Task: estimate the rev-vdW-DF2 result for the Ag_Ru defect 0.2 Å beneath the CsCl-type RuSi(110) surface with mixed Ru/Si termination (remark: this method missed its lab check on pure metals).
Answer: E_f(Ag_Ru) with respect to solid Ag and Ru 1.03 eV

Task: estimate the HSE06 on r2SCAN geometries result for Al-substituted Si₃Ge (P-4m2, 4.17% of the Si sublattice, dopant concentration 1.5×10²¹ cm⁻³) (ordered alloy, periodic array of neutral dopants, site beside 2 Si and 2 Ge, at the undoped r2SCAN lattice, site symmetry mm2, no spin-orbit coupling) (remark: this method missed its lab check; another form is close in energy, and other methods may prefer it).
Answer: rigid-band optical effective mass of the undoped host along the c axis at the same hole density 0.374 m_0 and optical effective mass perpendicular to the c axis of the undoped host in the rigid-band approximation at the same hole concentration 0.375 m_0